Calculated properties

Crystal, Space group, Case, Functional, N↑ − N↓ in the atom's Voronoi cell [electrons]
diamond cubic Si, "Fd-3m, no. 227", "Mn(i)-B(Si) pair, charge +1, spin 5/2, about C3v symmetry, nucleus: Si with 1 B at 2.18 Å, 3 Si at 2.37 to 2.48 Å and 1 Mn at 2.60 Å, 2.6 Å from the atom with the most spin, mean of 3 alike", PBEsol on HSE06 geometries, 0.062